Calculated properties

According to HSE03, the tin monosulfide (010) surface (Pnma, orthorhombic) (film 4.0 angstroms in thickness) has an electron affinity of 3.78 eV. Measurements on SnS (Pnma) find an electron affinity of 3.65 eV (single crystal, 300 K, XPS and IPES).